| Formula | Functional | Remark | Smallest bond length between Ir of the adsorbate and Si of the surface [angstrom] | d_min(Ir_ads-Ir_surf) [angstrom] | d(Ir–C) in the adsorbate [angstrom] | d(C–O) in the adsorbate [angstrom] | d(Ir–Cl) in the adsorbate [angstrom] |
|---|---|---|---|---|---|---|---|
| IrCl(CO) on the silicon-terminated IrSi(011) surface, Miller index referred to axes b < a < c | rev-vdW-DF2 | some starts fell apart, so it may be short-lived | 2.30 | 2.72 | 1.86 | 1.16 | 2.36 |